Calculated properties

According to r2SCAN+rVV10, a-Hf0.63Ti0.27Ta0.1O2.05 (remark: a learned potential made the glass) has a Cahill-Pohl minimum thermal conductivity at room temperature of 0.96 W/m-K, a Cahill–Pohl κ_min(T → ∞) of 1.1 W/m-K, a longitudinal sound speed c_L of 4.99 km/s and a transverse sound speed c_T of 2.58 km/s. At the r2SCAN+rVV10 level, a-Si–C–N–H (53 at.% Si, 10 at.% C, 11 at.% N and 26 at.% H, 2.254 g/cc) (remark: a learned potential made the glass; the alloy has partly unmixed) shows a Cahill-Pohl minimum thermal conductivity at room temperature of 1.3 W/m-K, a Cahill–Pohl κ_min(T → ∞) of 1.6 W/m-K, a longitudinal sound speed c_L of 7.69 km/s and a transverse sound speed c_T of 4.40 km/s. According to r2SCAN+rVV10, a-Hf0.93Si0.07O2 (remark: a learned potential made the glass) has a Cahill-Pohl minimum thermal conductivity at room temperature of 0.87 W/m-K, a Cahill–Pohl κ_min(T → ∞) of 0.95 W/m-K, a longitudinal sound speed c_L of 4.49 km/s and a transverse sound speed c_T of 2.34 km/s. According to r2SCAN+rVV10, a-HfLaOxNy (Hf:La = 57:43, O:N = 72:28) (remark: a learned potential made the glass) has a Cahill-Pohl minimum thermal conductivity at room temperature of 0.76 W/m-K, a Cahill–Pohl κ_min(T → ∞) of 0.82 W/m-K, a longitudinal sound speed c_L of 4.47 km/s and a transverse sound speed c_T of 2.26 km/s. According to r2SCAN+rVV10, a-Ge25Se64Si11 (remark: a learned potential made the glass; its conductivities tend to be high) has a Cahill-Pohl minimum thermal conductivity at room temperature of 0.26 W/m-K, a Cahill–Pohl κ_min(T → ∞) of 0.27 W/m-K, a longitudinal sound speed c_L of 2.27 km/s and a transverse sound speed c_T of 1.22 km/s. According to r2SCAN+rVV10, amorphous Si36Al32Ti25P7 oxide (remark: a learned potential made the glass) has a Cahill-Pohl minimum thermal conductivity at room temperature of 1.1 W/m-K, a Cahill–Pohl κ_min(T → ∞) of 1.3 W/m-K, a longitudinal sound speed c_L of 6.11 km/s and a transverse sound speed c_T of 3.46 km/s. At the r2SCAN+rVV10 level, a-SiMgOxNy (Si:Mg = 58:42, O:N = 74:26) (remark: a learned potential made the glass) shows a Cahill-Pohl minimum thermal conductivity at room temperature of 1.3 W/m-K, a Cahill–Pohl κ_min(T → ∞) of 1.7 W/m-K, a longitudinal sound speed c_L of 7.49 km/s and a transverse sound speed c_T of 4.13 km/s. At the r2SCAN+rVV10 level, a-Al0.29Ti0.27Zr0.25Hf0.19O1.855 (remark: a learned potential made the glass) shows a Cahill-Pohl minimum thermal conductivity at room temperature of 1.1 W/m-K, a Cahill–Pohl κ_min(T → ∞) of 1.3 W/m-K, a longitudinal sound speed c_L of 5.89 km/s and a transverse sound speed c_T of 3.11 km/s. According to r2SCAN+rVV10, amorphous Ge14As8Se78 (remark: a learned potential made the glass; its conductivities tend to be high) has a Cahill-Pohl minimum thermal conductivity at room temperature of 0.24 W/m-K, a Cahill–Pohl κ_min(T → ∞) of 0.24 W/m-K, a longitudinal sound speed c_L of 2.04 km/s and a transverse sound speed c_T of 1.09 km/s. At the r2SCAN+rVV10 level, a-SiMgOxNy (Si:Mg = 68:32, O:N = 60:40) (remark: a learned potential made the glass) shows a Cahill-Pohl minimum thermal conductivity at room temperature of 1.4 W/m-K, a Cahill–Pohl κ_min(T → ∞) of 1.8 W/m-K, a longitudinal sound speed c_L of 7.82 km/s and a transverse sound speed c_T of 4.46 km/s. According to r2SCAN+rVV10, a-Ti0.66Hf0.19Y0.15O1.925 (remark: a learned potential made the glass) has a Cahill-Pohl minimum thermal conductivity at room temperature of 1.1 W/m-K, a Cahill–Pohl κ_min(T → ∞) of 1.3 W/m-K, a longitudinal sound speed c_L of 5.98 km/s and a transverse sound speed c_T of 3.07 km/s. At the r2SCAN+rVV10 level, a-Ge30S49Te21 (remark: a learned potential made the glass; its conductivities tend to be high) shows a Cahill-Pohl minimum thermal conductivity at room temperature of 0.30 W/m-K, a Cahill–Pohl κ_min(T → ∞) of 0.30 W/m-K, a longitudinal sound speed c_L of 2.46 km/s and a transverse sound speed c_T of 1.38 km/s. According to r2SCAN+rVV10, a-As26Ge34Se31Te9 (remark: a learned potential made the glass; its conductivities tend to be high) has a Cahill-Pohl minimum thermal conductivity at room temperature of 0.34 W/m-K, a Cahill–Pohl κ_min(T → ∞) of 0.35 W/m-K, a longitudinal sound speed c_L of 2.72 km/s and a transverse sound speed c_T of 1.51 km/s. According to r2SCAN+rVV10, amorphous Si95N5 at 2.368 g/cm³ (remark: a learned potential made the glass) has a Cahill-Pohl minimum thermal conductivity at room temperature of 1.1 W/m-K, a Cahill–Pohl κ_min(T → ∞) of 1.3 W/m-K, a longitudinal sound speed c_L of 7.80 km/s and a transverse sound speed c_T of 4.44 km/s. At the r2SCAN+rVV10 level, a-Hf0.95Si0.05O2 (remark: a learned potential made the glass) shows a Cahill-Pohl minimum thermal conductivity at room temperature of 0.87 W/m-K, a Cahill–Pohl κ_min(T → ∞) of 0.95 W/m-K, a longitudinal sound speed c_L of 4.53 km/s and a transverse sound speed c_T of 2.34 km/s. At the r2SCAN+rVV10 level, a-SiCaOxNy (Si:Ca = 80:20, O:N = 48:52) (remark: a learned potential made the glass) shows a Cahill-Pohl minimum thermal conductivity at room temperature of 1.3 W/m-K, a Cahill–Pohl κ_min(T → ∞) of 1.7 W/m-K, a longitudinal sound speed c_L of 7.73 km/s and a transverse sound speed c_T of 4.40 km/s. At the r2SCAN+rVV10 level, a-Ta0.84Hf0.16O2.42 (remark: a learned potential made the glass) shows a Cahill-Pohl minimum thermal conductivity at room temperature of 0.80 W/m-K, a Cahill–Pohl κ_min(T → ∞) of 0.86 W/m-K, a longitudinal sound speed c_L of 4.26 km/s and a transverse sound speed c_T of 2.29 km/s. At the r2SCAN+rVV10 level, a-Ge23Sb37Te40 (remark: a learned potential made the glass; its conductivities tend to be high) shows a Cahill-Pohl minimum thermal conductivity at room temperature of 0.28 W/m-K, a Cahill–Pohl κ_min(T → ∞) of 0.28 W/m-K, a longitudinal sound speed c_L of 2.48 km/s and a transverse sound speed c_T of 1.34 km/s. According to r2SCAN+rVV10, a-Al0.56Zr0.26Hf0.18O1.72 (remark: a learned potential made the glass) has a Cahill-Pohl minimum thermal conductivity at room temperature of 1.2 W/m-K, a Cahill–Pohl κ_min(T → ∞) of 1.4 W/m-K, a longitudinal sound speed c_L of 6.13 km/s and a transverse sound speed c_T of 3.25 km/s. According to r2SCAN+rVV10, a-SiYAlOxNy (Si:Y:Al = 85:9:6, O:N = 63:37) (remark: a learned potential made the glass) has a Cahill-Pohl minimum thermal conductivity at room temperature of 1.3 W/m-K, a Cahill–Pohl κ_min(T → ∞) of 1.6 W/m-K, a longitudinal sound speed c_L of 7.47 km/s and a transverse sound speed c_T of 4.30 km/s. According to r2SCAN+rVV10, a-Ta0.86Nb0.14O2.5 (remark: a learned potential made the glass) has a Cahill-Pohl minimum thermal conductivity at room temperature of 0.75 W/m-K, a Cahill–Pohl κ_min(T → ∞) of 0.81 W/m-K, a longitudinal sound speed c_L of 4.04 km/s and a transverse sound speed c_T of 2.19 km/s. According to r2SCAN+rVV10, amorphous Hf62Y20Mg18 oxynitride with 30% N (remark: a learned potential made the glass) has a Cahill-Pohl minimum thermal conductivity at room temperature of 0.95 W/m-K, a Cahill–Pohl κ_min(T → ∞) of 1.1 W/m-K, a longitudinal sound speed c_L of 5.10 km/s and a transverse sound speed c_T of 2.72 km/s. According to r2SCAN+rVV10, a-SiMgYAlOxNy (Si:Mg:Y:Al = 62:17:11:10, O:N = 44:56) (remark: a learned potential made the glass) has a Cahill-Pohl minimum thermal conductivity at room temperature of 1.4 W/m-K, a Cahill–Pohl κ_min(T → ∞) of 1.8 W/m-K, a longitudinal sound speed c_L of 7.78 km/s and a transverse sound speed c_T of 4.38 km/s. At the r2SCAN+rVV10 level, amorphous H50Si30N20 at 1.970 g/cm³ (remark: a learned potential made the glass) shows a Cahill-Pohl minimum thermal conductivity at room temperature of 1.3 W/m-K, a Cahill–Pohl κ_min(T → ∞) of 1.6 W/m-K, a longitudinal sound speed c_L of 6.28 km/s and a transverse sound speed c_T of 3.38 km/s. According to r2SCAN+rVV10, a-Si0.67La0.2Zr0.13O1.9 (remark: a learned potential made the glass) has a Cahill-Pohl minimum thermal conductivity at room temperature of 0.94 W/m-K, a Cahill–Pohl κ_min(T → ∞) of 1.0 W/m-K, a longitudinal sound speed c_L of 5.18 km/s and a transverse sound speed c_T of 2.91 km/s. At the r2SCAN+rVV10 level, a-Zr0.67Hf0.25Ta0.08O2.04 (remark: a learned potential made the glass) shows a Cahill-Pohl minimum thermal conductivity at room temperature of 0.97 W/m-K, a Cahill–Pohl κ_min(T → ∞) of 1.1 W/m-K, a longitudinal sound speed c_L of 5.20 km/s and a transverse sound speed c_T of 2.66 km/s. According to r2SCAN+rVV10, a-Ge23Se39Te38 (remark: a learned potential made the glass; its conductivities tend to be high) has a Cahill-Pohl minimum thermal conductivity at room temperature of 0.24 W/m-K, a Cahill–Pohl κ_min(T → ∞) of 0.24 W/m-K, a longitudinal sound speed c_L of 2.16 km/s and a transverse sound speed c_T of 1.17 km/s. At the r2SCAN+rVV10 level, a-Zn0.62Ga0.17Si0.12In0.09O1.25 (remark: a learned potential made the glass) shows a Cahill-Pohl minimum thermal conductivity at room temperature of 0.97 W/m-K, a Cahill–Pohl κ_min(T → ∞) of 1.1 W/m-K, a longitudinal sound speed c_L of 5.20 km/s and a transverse sound speed c_T of 2.58 km/s. At the r2SCAN+rVV10 level, a-Si0.54Ca0.35La0.11O1.595 (remark: a learned potential made the glass) shows a Cahill-Pohl minimum thermal conductivity at room temperature of 0.99 W/m-K, a Cahill–Pohl κ_min(T → ∞) of 1.1 W/m-K, a longitudinal sound speed c_L of 5.62 km/s and a transverse sound speed c_T of 3.01 km/s. At the r2SCAN+rVV10 level, a-Y0.54Hf0.34Ti0.12O1.73 (remark: a learned potential made the glass) shows a Cahill-Pohl minimum thermal conductivity at room temperature of 0.95 W/m-K, a Cahill–Pohl κ_min(T → ∞) of 1.1 W/m-K, a longitudinal sound speed c_L of 5.29 km/s and a transverse sound speed c_T of 2.72 km/s. At the r2SCAN+rVV10 level, amorphous Hf52Sc24Si17Al7 oxynitride with 50% N (remark: a learned potential made the glass) shows a Cahill-Pohl minimum thermal conductivity at room temperature of 1.0 W/m-K, a Cahill–Pohl κ_min(T → ∞) of 1.2 W/m-K, a longitudinal sound speed c_L of 5.37 km/s and a transverse sound speed c_T of 2.85 km/s. According to r2SCAN+rVV10, amorphous Zn61Sn39 oxide (remark: a learned potential made the glass) has a Cahill-Pohl minimum thermal conductivity at room temperature of 0.97 W/m-K, a Cahill–Pohl κ_min(T → ∞) of 1.1 W/m-K, a longitudinal sound speed c_L of 5.23 km/s and a transverse sound speed c_T of 2.61 km/s.